Simulation summary

LDA predicts that a sheet of ZrSnS2Se2 in Pm (2 layers) (remark: doubtful) has an electron work function of 6.16 eV.